Computed values

PBEsol on HSE06 bands with spin–orbit coupling predicts that Al3NPAs (Imm2, No. 44) (-2% biaxial strain in the (001) plane) (remark: doubtful) has an electron drift mobility at 300 K, perpendicular to the strain plane of 1397 cm²/(V s).